First-principles data

crystal; symmetry; theory; result
LiBa2OsO6; Fm-3m; r2SCAN meta-GGA; "electron occupation of the 5p subshell per barium atom 5.9; occupied Ba 5p band center relative to the Fermi level -11.85 eV; electron occupation of the 5d subshell per osmium atom 4.8; occupied Os 5d band center relative to the Fermi level -6.44 eV; electron occupation of the 2p subshell per oxygen atom 5.0; occupied O 2p band center relative to the Fermi level -3.55 eV"
FrHF3; P21/c; r2SCAN meta-GGA; "electron occupation of the 1s subshell per hydrogen atom 0.3; centroid of the occupied H 1s PDOS (E_VBM = 0) -4.90 eV; electron occupation of the 2p subshell per fluorine atom 5.5; centroid of the occupied F 2p PDOS (E_VBM = 0) -1.69 eV"
Ca2Mg3Pt2 intermetallic; #12; r2SCAN meta-GGA; "electron occupation of the 5d subshell per platinum atom 9.5; occupied Pt 5d band center relative to the Fermi level -3.16 eV"
Rh(SH)S; #160; r²SCAN+rVV10; "electron occupation of the 4d subshell per rhodium atom 7.8; centroid of the occupied Rh 4d PDOS (E_VBM = 0) -2.65 eV; electron occupation of the 1s subshell per hydrogen atom 0.6; centroid of the occupied H 1s PDOS (E_VBM = 0) -6.19 eV; electron occupation of the 3p subshell per sulfur atom 4.4; centroid of the occupied S 3p PDOS (E_VBM = 0) -3.73 eV"
HfCoRhSn intermetallic; #216; r2SCAN meta-GGA; "electron occupation of the 5s subshell per tin atom 1.3; occupied Sn 5s band center relative to the Fermi level -9.08 eV; electron occupation of the 5p subshell per tin atom 3.0; occupied Sn 5p band center relative to the Fermi level -4.21 eV"
C28H22Cl4N2Pt; #2; r²SCAN+rVV10; "electron occupation of the 2p subshell per carbon atom 2.8; centroid of the occupied C 2p PDOS (E_VBM = 0) -4.18 eV; electron occupation of the 3p subshell per chlorine atom 5.4; centroid of the occupied Cl 3p PDOS (E_VBM = 0) -1.93 eV"
vanadium nickel germanide (V2NiGe); #123; r2SCAN meta-GGA; "electron occupation of the 4p subshell per germanium atom 3.2; occupied Ge 4p band center relative to the Fermi level -4.05 eV"
C18H16FNO2; #4; r²SCAN+rVV10; "electron occupation of the 2p subshell per carbon atom 2.8; centroid of the occupied C 2p PDOS (E_VBM = 0) -4.75 eV; electron occupation of the 1s subshell per hydrogen atom 0.6; centroid of the occupied H 1s PDOS (E_VBM = 0) -5.92 eV; electron occupation of the 2p subshell per oxygen atom 4.7; centroid of the occupied O 2p PDOS (E_VBM = 0) -2.88 eV"